DFT results

formula & space group & method & result \\
\hline
ThFe$_{2}$Ge$_{2}$ & I4/mmm, No. 139 & r2SCAN & chroma in the L*a*b* color space 5; L* colour parameter 75.5; a* 2; b* 5; smallest principal plasma frequency ħω_p 1.56 eV; ω$_{p}$,mid/ω$_{p}$,max (principal values) 0.82 \\
Zr$_{2}$CuGeSi$_{3}$ & Cmcm, No. 63 & r2SCAN & chroma in the L*a*b* color space 1; a* 0.00; smallest principal plasma frequency ħω_p 2.09 eV; visible light transmission (VLT) at 10 nm film thickness 19 %; reflectance R at λ = 633 nm 53 %; polarised reflectance contrast ΔR at 633 nm 3 points \\